DFT results

r2SCAN+rVV10 run on AlN (10-10) deposited on ZnSiN2 (100) finished: work of separation = 4.65 J/m², shortest distance across = 1.78 Å, interface dipole = -0.744 eV